Computed values

the (001) scheelite-type ScVO$_4$ surface (slab thickness = 7.9 Å) was studied in LDA, where its conduction band minimum below the vacuum level equals 5.7 eV.

Within BEEF-vdW, the (100) Pb$_2$Sn$_2$SeTe$_3$ surface (C2/m, No. 12) (slab thickness = 7.3 Å) (remark: doubtful: it includes the strain energy of another functional's geometry) is found to have a surface energy per unit area of 0.5 J m⁻².

the (100) intermetallic Fe$_8$Pt surface (I4/mmm, No. 139) (slab thickness = 4.3 Å) was studied in r2SCAN+SOC (remark: doubtful: it includes the strain energy of another functional's geometry), where its surface energy per unit area equals 2.5 J m⁻².

Within HSE06, the (010) wurtzite-derived CdGeN$_2$ surface (slab thickness = 6.9 Å) is found to have a calculated E$_g$ of 2.2 eV.

A slab model of the (110) surface of intermetallic WIr$_3$Co$_2$ (about 8 Å thick, orientation given in the ordered crystal's axes, with ruthenium in place of the outermost cobalt) was studied in HISS, where its net magnetic moment μ equals 0.6 μB per atom.

Within r2SCAN+rVV10, Ru on the Fe site in strontium scandium iron oxide SrSc$_2$FeO$_6$ (R$\bar{3}$, No. 148) (site fraction 1/4) is found to have a N(E) within ~0.4 eV of E$_F$ of 0.133 states/eV per atom, a spin polarization near the Fermi level of 92.69 %, a net spin magnetic moment per cell of 16 μ_B and a largest local spin magnetic moment μ$_{spin}$ of 3.589 μ_B.

Ti on the Nb site (6-fold site) in niobium boride Nb$_3$B$_2$ (P4/mbm, No. 127) (site fraction 1/18) was studied in HSE06, where its substitutional energy equals 0.3 eV.

Within r²SCAN, Sc on the Ge site in α-cristobalite GeO$_2$ (site fraction 1/8) is found to have a lattice parameter a of 5.198 Å, a cell parameter along the c axis of 7.063 Å, a ⟨d$_{NN}$⟩ (dopant site, 4-fold coordination) of 1.960 Å and a volume change per atom of 7.711 %.

Within WC, a neutral Sc vacancy in CaScCu2Ge2 (P-3m1) (24-atom cell, from the pure elements) (remark: doubtful: it includes the strain energy of another functional's geometry) is found to have a formation energy E$_f$ of 3.3 eV.

Within r2SCANh, intermetallic ZrAuIn (F$\bar{4}$3m, No. 216) is found to have a median optical transition energy E$_{med}$ of 2.818 eV.

Ni on the As site in BaSbAs (P3m1, No. 156) (site fraction 1/9) was studied in r²SCAN, where its N(E) within ~0.4 eV of E$_F$ equals 0.409 states/eV per atom.

Within rMS-RPBEl, a neutral Se vacancy (site 3 of 9) in MoV4SSe9 (R3m) (45-atom cell, from the pure elements) (remark: doubtful: it includes the strain energy of another functional's geometry) is found to have a formation energy E$_f$ of 0.8 eV.

Ca3AuIn3Ge2 (P-62m) was studied in r²SCAN, where its N(E) within ~0.4 eV of E$_F$ equals 0.199 states/eV per atom.

Within HSE06, Cs$_2$IBr$_3$ (Cm, No. 8) is found to have a formation energy per atom of -1.4 eV per atom.

Within HSE06+D3(BJ), ZrTiNb2I12 (C2/m) is found to have a net magnetic moment μ of 0.2 μB per atom.

Within PBEsol, NiSb$_7$Te$_6$ (P1, No. 1) (dopant pair: middle) is found to have a minimum Ni–Ni separation of 4.143 Å.